Calculated properties

We ran r2SCAN+rVV10 shifted to the HSE06 gap on K2 Te4 Tl1 V1 (I4̄2m) and found that its ordinary-ray index of refraction at a wavelength of 589 nm is 3.41 and its refractive index along the c axis at 589 nm is 5.97.
When Br3 I1 Os1 (Cc) is calculated with r2SCAN+rVV10 shifted to the HSE06 gap, the refractive index at 31° from [001] at a wavelength of 589 nm is 1.21, the 589 nm refractive index along an indicatrix axis inclined at 45° to a is 2.17 and the real part of the refractive index at 589 nm with the electric field 45° off the b axis is 2.71.
We ran r2SCAN+rVV10 shifted to the HSE06 gap on Br2 H2 I2 Zr1 (C2/m) and found that its refractive index along the c axis at 589 nm is 2.31, its index of refraction for 589 nm light polarized perpendicular to the bc-plane is 2.41 and its index of refraction for b-polarized light (589 nm) is 3.13.
When Pt1 Rb2 S2 (Immm) is calculated with r2SCAN+rVV10 shifted to the HSE06 gap, the RI at 589 nm (along a) is 2.72, the index of refraction for b-polarized light (589 nm) is 2.33 and the refractive index along the c axis at 589 nm is 2.04.
When N6 Na3 O12 Rh1 (R3̄m) is calculated with r2SCAN shifted to the HSE06 gap, the ordinary-ray index of refraction at a wavelength of 589 nm is 1.79 and the refractive index along the c axis at 589 nm is 2.04.
We ran r2SCAN shifted to the HSE06 gap on Na2SeS (P-6m2) and found that its ordinary-ray index of refraction at a wavelength of 589 nm is 1.97 and its refractive index along the c axis at 589 nm is 2.67.
When Br5 Ca2 Cs1 (Immm) is calculated with r2SCAN+rVV10 shifted to the HSE06 gap, the RI at 589 nm (along a) is 1.82, the index of refraction for b-polarized light (589 nm) is 1.84 and the refractive index along the c axis at 589 nm is 1.84.
When F5 Ni3 O1 (Amm2) is calculated with r2SCAN+U shifted to the HSE06 gap, the RI at 589 nm (along a) is 1.77, the index of refraction for b-polarized light (589 nm) is 1.62 and the refractive index along the c axis at 589 nm is 1.85.
When Cl1 Na1 O4 (Pnma) is calculated with r2SCAN shifted to the HSE06 gap, the RI at 589 nm (along a) is 1.58, the index of refraction for b-polarized light (589 nm) is 1.58 and the refractive index along the c axis at 589 nm is 1.57. As measured, Cl1 Na1 O4 (Cmcm) has a refractive index of 1.46 (at 589 nm). As measured, Cl1 Na1 O4 (orthorhombic, Cmcm) has a refractive index of 1.4617 (single listed value).
We ran r2SCAN+rVV10 shifted to the HSE06 gap on Se2 Ta1 (C2/m) and found that its refractive index (589 nm, nearly ⊥ ab plane) is 2.94, its index of refraction for b-polarized light (589 nm) is 4.51 and its 589 nm refractive index along an indicatrix axis inclined at 6° to a is 4.77.
When Ca2 Hf1 O6 V1 (P2₁/c) is calculated with r2SCAN+U shifted to the HSE06 gap, the RI at 589 nm (almost normal to the bc plane) is 2.19, the refractive index at 8° from [001] at a wavelength of 589 nm is 2.25 and the index of refraction for b-polarized light (589 nm) is 2.26.
We ran r2SCAN+rVV10 shifted to the HSE06 gap on Cu1 Li1 Se2 Tl2 (Ibam) and found that its RI at 589 nm (along a) is 4.42, its index of refraction for b-polarized light (589 nm) is 3.92 and its refractive index along the c axis at 589 nm is 4.18.
When Li2PbMgCl6 (R3) is calculated with r2SCAN shifted to the HSE06 gap, the ordinary-ray index of refraction at a wavelength of 589 nm is 1.89 and the refractive index along the c axis at 589 nm is 1.87.
When Cl1 Pa1 Rb1 Te2 (P2₁/m) is calculated with r2SCAN+rVV10 shifted to the HSE06 gap, the 589 nm refractive index along an indicatrix axis inclined at 3° to a is 2.11, the refractive index (589 nm, nearly ⊥ ab plane) is 2.28 and the index of refraction for b-polarized light (589 nm) is 2.49.
When Cr1 N1 O5 Ta2 (P2₁) is calculated with r2SCAN+U shifted to the HSE06 gap, the RI at 589 nm (along a) is 2.42, the index of refraction for b-polarized light (589 nm) is 2.50 and the refractive index along the c axis at 589 nm is 2.53.
We ran r2SCAN shifted to the HSE06 gap on O7 Sn2 Zn3 (Cmc2₁) and found that its RI at 589 nm (along a) is 2.05, its index of refraction for b-polarized light (589 nm) is 2.04 and its refractive index along the c axis at 589 nm is 2.06.
When Ag1 F4 Sb1 (I4₁md) is calculated with r2SCAN shifted to the HSE06 gap, the ordinary-ray index of refraction at a wavelength of 589 nm is 1.71 and the refractive index along the c axis at 589 nm is 1.79.
We ran r2SCAN shifted to the HSE06 gap on LaGdCu2O4 (P-3m1) and found that its ordinary-ray index of refraction at a wavelength of 589 nm is 2.20 and its refractive index along the c axis at 589 nm is 2.05.
We ran r2SCAN shifted to the HSE06 gap on F6 Mg1 Na1 Tl1 (P4₂nm) and found that its ordinary-ray index of refraction at a wavelength of 589 nm is 1.49 and its refractive index along the c axis at 589 nm is 1.52.
We ran r2SCAN shifted to the HSE06 gap on Ga1 K1 Mo2 O8 (C2/c) and found that its refractive index at 8° from [001] at a wavelength of 589 nm is 1.88, its index of refraction for b-polarized light (589 nm) is 1.89 and its RI at 589 nm (almost normal to the bc plane) is 1.92.
We ran r2SCAN shifted to the HSE06 gap on Ca3 O4 Zn1 (Pmn2₁) and found that its RI at 589 nm (along a) is 1.84, its index of refraction for b-polarized light (589 nm) is 1.83 and its refractive index along the c axis at 589 nm is 1.81.
When Al1 As2 Li3 (Ibam) is calculated with r2SCAN shifted to the HSE06 gap, the RI at 589 nm (along a) is 3.12, the index of refraction for b-polarized light (589 nm) is 3.12 and the refractive index along the c axis at 589 nm is 3.33.
When Cs3 Np1 S8 Tm3 (R3̄m) is calculated with r2SCAN+rVV10 shifted to the HSE06 gap, the ordinary-ray index of refraction at a wavelength of 589 nm is 2.22 and the refractive index along the c axis at 589 nm is 2.09.
When Ta3SeBr6Cl (P3m1) is calculated with r2SCAN+rVV10 shifted to the HSE06 gap, the ordinary-ray index of refraction at a wavelength of 589 nm is 2.34 and the refractive index along the c axis at 589 nm is 2.73.